First-principles data

PBE0-D3(BJ)//ωB97X-D3(BJ) gives the gas-phase dissociative ionization e⁻ + As(OEt)3 → As(OEt)2⁺ + OEt + 2 e⁻ (remark: not checked against measurements; a structure keeps a stray imaginary mode) a thermochemical threshold at 0 K of 9.88 eV.